First-principles data

| compound | space group | system | theory | remark | result |
|---|---|---|---|---|---|
| gaseous AlMe(NiPr2) | - | name: (diisopropylamido)(methyl)aluminium | binary-encounter-Bethe (BEB) theory on G0W0 levels//ωB97X-D3(BJ) | not checked against measurements | incident electron energy at maximum ionization cross section 69 eV |
| shorted capacitor of wurtzite Al0.67Sc0.33N (0001) on Mo(110) and under Ti-ended TiN(111) | - | 8 cation planes thick, ordered alloy with zigzag chains of the rarer cation, bcc Mo and rock-salt TiN strained to fit the film, abrupt single-domain model, polarized away from the top interface | r2SCAN+rVV10 | not checked against measurements; the top electrode is strained by up to 5.6% | out-of-plane zero-field polarization of the structure at the film center, relative to the layered hexagonal phase 111.0 μC/cm²; D (mid-film) 113.2 μC/cm²; relative change in out-of-plane lattice spacing from bulk to film center at the same in-plane lattice 0.6 % |
| initially bare Ag(111), after adsorbing 6.9 Br per nm² | - | removal of one surface atom as Ag(g), 0.86 nm² cell | RPBE//r2SCAN+rVV10 | not checked against measurements; a rebuilt layer, which a real surface needn't reach; an upper bound | lowest-energy removal cost among the sites examined, any ligands taken off the surface 2.24 eV |
| the reaction CH3C(CH3)CH3* → CH3C(CH2)CH3* + H* on Al-terminated NiAl(100) | - | - | RPBE//rev-vdW-DF2 | - | intrinsic activation energy of the surface step, from the adsorbed reactant 1.20 eV |
| low quartz (SiO2) | - | Al-Na pair (Al_Si–Na_i), in its lowest form at each charge | HSE06 | the supercell may bias an open shell's anisotropy; not checked against measurements | E_f(strained) − E_f(unstrained) for q = +1 at EF = E_VBM, hydrostatic ΔV/V0 = -1.5% 76 meV; E_f(strained) − E_f(unstrained) for q = +1 at EF = E_VBM, hydrostatic ΔV/V0 = +1.5% -69 meV; strain-induced shift in formation energy under -2% in-plane biaxial strain on (001), q = +1, EF = E_VBM 239 meV; strain-induced shift in formation energy under +2% in-plane biaxial strain on (001), q = +1, EF = E_VBM -217 meV; formation energy at -1% strain under [100] uniaxial stress relative to the unstrained crystal, charge state +1, energetically most favourable orientation, Fermi level at the valence band maximum 4 meV; formation energy at +1% strain under [100] uniaxial stress relative to the unstrained crystal, charge state +1, energetically most favourable orientation, Fermi level at the valence band maximum -75 meV |
| Si-Si bond of the SiGe cluster model Si(OH)3-Si(GeH3)3 undergoing oxidation by peroxyacetic acid in aqueous solution | - | 3 further explicit waters, etchant at 1 mol/L, multistep oxidation | ωB97M-V/C-PCM//B3LYP-D4 | this method missed its lab check | Gibbs free energy of the reactant complex relative to the separated reactants at 25 °C 26.7 kJ mol⁻¹; G_rel of the Si–O bond-forming, H-transfer transition state TS1 (25 °C, zero at separated reactants) 87.2 kJ mol⁻¹; free-energy difference at 25 °C (first intermediate, an adduct, minus separated reactants) 70.8 kJ mol⁻¹; relative free energy at 25 °C of the adduct formed as the second intermediate, with the sum of the isolated reactants set to zero 53.0 kJ mol⁻¹; relative Gibbs free energy G_rel of TS3 versus separated reactants, Si-O formation, Si-Si and O-O bond breaking and H transfer, 25 °C 76.7 kJ mol⁻¹; ΔGPC relative to isolated reactants (T = 25 °C) -497.4 kJ mol⁻¹ |
| hexagonal WC | P-6m2 | (01-12)-oriented surface, WC-type structure, 16.1 Å slab, with a stepped cut in a cell of 5.79 × 5.82 Å, on one of the slab's two faces, for the outermost C atom | r2SCAN | r2SCAN probably overstates the clean faces' magnetism | QTAIM charge (lower of the 2 different values it takes) -1.36 e; QTAIM charge (higher of the 2 different values it takes) -1.27 e; shortest C-W interatomic distance, lower of 2 distinct values 1.979 angstrom; nearest-neighbor C–W distance (larger of 2 distinct values) 2.121 angstrom |
| beta-SiC | - | Pt atom occupying a Si lattice site, net spin 0 μB at charge +2 and 1 μB at charge +1 | DD-r2SCAN | the same atoms are lower as another defect; such values missed their lab check | classical (Franck-Condon) emission energy for radiative electron capture at charge +2 1.49 eV; Franck-Condon photoionization energy for electron release from charge +1 2.06 eV; vertical optical emission energy, defect to valence band, charge +1 before capture 0.54 eV; vertical hole photoionization energy of the defect in charge state +2 1.11 eV |
| pristine p(2×2)-reconstructed Ge(100) with buckled dimers | - | Cl atom (in Cl2P; bonded to P; one of 2 alike) of reacted PCl3 (split into Cl2P (on Ge) and Cl (on Ge)), coverage 0.78 per nm² | r2SCAN on r2SCAN+rVV10 geometries | other products may be lower | ground-state Bader charge of Cl -0.57 e; initial-state Cl 2p3/2 CLS range over like atoms (max − min) 0.11 eV |
| SiH3CH3 on Si-terminated Mo3Si(110) with 7.4 preadsorbed CH3 per nm² | - | 1.35 nm² cell | rev-vdW-DF2 | this method missed its lab check on clean surfaces; the layer rearranges into a higher form than its reference, and a lower one may exist; the layer has a lower arrangement that the search missed | adsorption energy ΔE_ads (exothermic negative) -0.31 eV; adsorption energy difference from the bare surface (positive if weaker) 1.12 eV |
| Hf interstitial in a-HfO2 | - | charge +4, mean over cells' lowest sites | r2SCAN | a learned potential made the glass | q_Bader(Hf) 2.70 e; M_tot 0.0 Bohr magnetons |
| W-doped 2H-MoS2 (P63/mmc) with 4.17% of Mo sites substituted (7.7×10²⁰ cm⁻³) | - | bulk layered crystal, periodic array of neutral dopants, at the undoped r2SCAN+rVV10 lattice, no spin-orbit coupling | LAK on r2SCAN+rVV10 geometries | not checked against measurements | host-core-aligned shift of the valence band maximum (VBM) with doping 0.002 eV; Bloch character retained by the valence band edge 100 %; W contribution to the valence band maximum 2.0 %; CBM shift upon doping, with host-core alignment 0.003 eV; CBM spectral weight 97 %; W character at the bottom of the conduction band 0.6 % |